r²SCAN+rVV10 gives a film of Pnma gadolinium scandate (001) on Pm-3m scandium fluoride (110) a separation work of 2.42 J m-2, a minimum distance across the interface d_min of 1.96 Å and an interface dipole of -2.56 eV. r2SCAN meta-GGA gives Ti2WSi6 (space group C222, orthorhombic) a formation enthalpy of -0.46 eV/atom. HSE06 with r²SCAN's spin-orbit shift gives Mo0.5W0.5Te2 on In2Se3-oct (remark: unreliable, as it has next to no gap) a theoretical Eg(bottom layer) of 1.50 eV and a theoretical Eg(top layer) of 1.29 eV. r²SCAN+rVV10 with HSE06 band edges gives P21/m ZrSe3(001) on Ia-3 Gd2O3(110) (remark: 4f levels left out) a VBO (film relative to the substrate) of 0.363 eV and a CBO (film relative to the substrate) of -4.08 eV. r²SCAN+rVV10 with HSE06 band edges gives Pca2_1 PtGeSe(010) on P4_2/ncm gold(I) bromide (001) a VBO (film relative to the substrate) of 0.434 eV and a CBO (film relative to the substrate) of -1.17 eV. r²SCAN+rVV10 gives a film of P6_3mc aluminum nitride (10-10) on Pn-3m silver oxide (100) a minimum distance across the interface d_min of 1.80 Å and an interface dipole of 1.07 eV. r²SCAN+rVV10 with HSE06 band edges gives Ia-3 yttrium oxide (110) contacted by Pnma dicobalt silicide (101) (remark: this method failed a lab check: a barrier's change between two metals on one substrate) an electron barrier height of 1.97 eV and a hole barrier height of 3.71 eV. r²SCAN+rVV10 with HSE06 band edges predicts that Pa-3 ruthenium diselenide (100) on Fm-3m strontium oxide (100) has a VBO (film relative to the substrate) of -0.198 eV and a CBO (film relative to the substrate) of -3.75 eV. r2SCAN meta-GGA predicts that Sc3Hf5N8 (space group R-3m, rhombohedral) has a formation enthalpy of -2.06 eV/atom. HSE06 with r²SCAN's spin-orbit shift predicts that a cadmium iodide/hafnium diselenide heterobilayer has a theoretical Eg(bottom layer) of 1.13 eV and a theoretical Eg(top layer) of 3.12 eV. r2SCAN meta-GGA predicts that the (101) surface plane of Fe3Co7 (space group C2/m, monoclinic) has an E_vac − EF of 4.85 eV. r²SCAN+rVV10 with HSE06 band edges gives Fm-3m BaTe(100) on Pa-3 PtP2(100) a VBO (film relative to the substrate) of -0.507 eV and a CBO (film relative to the substrate) of -0.220 eV. r²SCAN+rVV10 with HSE06 band edges gives Pmc2_1 AlGaN2(100) [wurtzite (11-20)] contacted by P2_1/c molybdenum dioxide (10-1) (remark: this method failed a lab check: a barrier's change between two metals on one substrate) an electron barrier height of 2.35 eV and a hole barrier height of 2.04 eV. r²SCAN+rVV10 gives a film of I4_1md tantalum arsenide (001) on P2_1/c zinc diarsenide (100) (remark: this method failed a lab check: work of separation) a separation work of 0.610 J m-2. r2SCAN meta-GGA predicts that Ta3AlC2 MAX phase has a formation enthalpy of -0.65 eV/atom. r²SCAN+rVV10 with HSE06 band edges predicts that C2/c bismuth dioxide (100) on Pnma SrCaGe(001) has a VBO (film relative to the substrate) of -2.10 eV and a CBO (film relative to the substrate) of -0.650 eV. r²SCAN+rVV10 predicts that Pnma Pt2Ge3(100) on F-43m DyNiSb(110) (remark: this method failed a lab check: work of separation) has a separation work of 2.58 J m-2. r²SCAN+rVV10 predicts that a film of I4/mmm zirconium trialuminide (001) on P-4m2 HgCdTe2(001) [zincblende (100)] has a minimum distance across the interface d_min of 2.84 Å and an interface dipole of -0.0474 eV. r²SCAN+rVV10 predicts that a film of Pnma palladium monogermanide (011) on Pnma magnesium orthosilicate (100) has a minimum distance across the interface d_min of 1.95 Å and an interface dipole of 1.59 eV. r²SCAN+rVV10 gives the vanadium nitride (100)/ML WSi2N4 contact an unrelaxed work of separation W_sep of 0.437 J m-2, an interface distance d of 3.22 Å, a WF of the contact of 3.79 eV and a vacuum level change (sheet-covered minus bare surface) of -0.248 eV. r²SCAN+rVV10 with HSE06 band edges predicts that I4/m barium calcium tungstate (112) contacted by P6_3/mmc manganese antimonide (10-10) (remark: this method failed a lab check: a barrier's change between two metals on one substrate) has an electron barrier height of 0.329 eV and a hole barrier height of 3.92 eV. r²SCAN+rVV10 with HSE06 band edges predicts that Pnma antimony trisulfide (100) on Im-3 iridium triphosphide (110) has a VBO (film relative to the substrate) of -1.45 eV and a CBO (film relative to the substrate) of -0.362 eV. r²SCAN+rVV10 predicts that a film of P6_3mc magnesium telluride (10-10) on Pnnm tetraindium tritelluride (100) has a separation work of 0.444 J m-2, a minimum distance across the interface d_min of 2.83 Å and an interface dipole of 0.547 eV. r²SCAN+rVV10 gives a film of Fm-3m cesium tellurium bromide (111) on Fd-3m silicon(111) a minimum distance across the interface d_min of 2.30 Å. r²SCAN+rVV10 gives a film of Cmcm scandium digermanide (010) on F-43m aluminum antimonide (100) (remark: this method failed a lab check: work of separation) a separation work of 1.54 J m-2. r²SCAN+rVV10 predicts that a film of P6_3/mmc BaAgP(0001) on Fm-3m barium fluoride (111) has a separation work of 0.376 J m-2, a minimum distance across the interface d_min of 2.93 Å and an interface dipole of 0.728 eV. r²SCAN+rVV10 predicts that Ni(001) on Sc2Si2O7(111) (thortveitite structure) has an interface spacing of 1.45 Å. r²SCAN+rVV10 with HSE06 band edges predicts that R-3m RbHoO2(0001) on 6H silicon carbide (0001)B (remark: 4f levels left out) has a VBO (film relative to the substrate) of 0.551 eV and a CBO (film relative to the substrate) of 2.70 eV. r2SCAN meta-GGA predicts that Rh on AlAs(110) has an interfacial energy γ of -0.130 J m-2. r²SCAN+rVV10 gives P42/mnm TiO2(101) on P63/mmc MoS2(0001) a separation work of 0.375 J m-2, a minimum distance across the interface d_min of 2.96 Å and an interface dipole of 0.190 eV. HSE06 with r²SCAN's spin-orbit shift predicts that a Bi2Te2Se/molybdenum ditelluride heterobilayer (remark: unreliable, as it has next to no gap) has a theoretical Eg(bottom layer) of 1.37 eV. r2SCAN meta-GGA gives the magnesium/InGaAs2(110) interface an interfacial energy γ of -0.802 J m-2.